DFT results

Within r²SCAN, the nitrogen–zinc complex (NAs–ZnGa) in zinc-blende gallium(III) arsenide (F-43m, cubic) (q = -1) (remark: such values missed their lab check; one k-point can split like atoms by about 0.3 eV) is found to have an initial-state As 3d binding-energy shift from the perfect crystal (mean over 3 atoms 3.2 Å from the defect's centre) of -0.53 eV, an initial-state As 3d binding-energy shift from the perfect crystal (mean over 5 atoms 4.0 Å from the defect's centre) of -0.21 eV and an initial-state As 3d binding-energy shift from the perfect crystal (mean over 3 atoms 4.7 Å from the defect's centre) of -0.20 eV.